When the gas-phase reaction HfCl2(OiPr)2 → HfCl2(OiPr) + OiPr is calculated with ωB97M-V//PBE0-D3(BJ) (remark: not checked against measurements), the bond dissociation enthalpy at 298 K is 511.7 kJ/mol, the Gibbs energy of reaction at 298 K and 1 bar is 456 kJ/mol, the Gibbs energy of reaction at 500 K and 1 bar is 416 kJ/mol and the Gibbs energy of reaction at 700 K and 1 bar is 376 kJ/mol.
We ran r2SCAN+rVV10 on I/NiAl(110) with 4.3 I atoms nm⁻² adsorbed on the originally clean surface (periodic surface cell, 0.92 nm² in area) and found that its mean Bader charge before the modification (surface Al bonded to 1 I of the added atoms) is 1.51 e, its mean Bader charge after the modification (surface Al bonded to 1 I of the added atoms) is 1.73 e, its mean length of the intact back bonds to Ni before the modification (surface Al bonded to 1 I of the added atoms) is 2.508 Å and its mean length of the intact back bonds to Ni after the modification (surface Al bonded to 1 I of the added atoms) is 2.472 Å.
When trichloro(cyclopentadienyl)hafnium adsorbed on non-crystalline Al2O3 with 7.2 surface OH groups per square nanometer (1.11 nm² of surface per supercell) is calculated with transition-state theory on optB88-vdW//r2SCAN+rVV10 (remark: not checked against measurements; includes a surface proton's move; one patch of a glass that a learned potential made; the slab has a lower form), the Arrhenius activation energy of molecular desorption (250 °C) is 1.71 eV, the log10 of the rate constant of molecular desorption in s⁻¹ (150 °C) is -1.4, the log10 of the rate constant of molecular desorption in s⁻¹ (250 °C) is 2.5, the log10 of the rate constant of molecular desorption in s⁻¹ (350 °C) is 5.1 and the log10 of the rate constant of molecular desorption in s⁻¹ (450 °C) is 7.0.
We ran rev-vdW-DF2 on CH3CH(CH)CH3 adsorbed on Al-terminated γ-TiAl(110) and found that its net Bader charge on the adsorbate is -1.46 e, its work function change on adsorption (one adsorbate per 1.37 nm²) is -0.45 eV and its highest harmonic wavenumber of the adsorbate is 2996 cm-1.